Calculated properties

β-WP<sub>2</sub> (111)/tetragonal AlInP<sub>2</sub> (100) [zincblende (110)] interface by r2SCAN+rVV10 (remark: this method failed a lab check: work of separation) => work of separation (WoS) 1.47 J/m²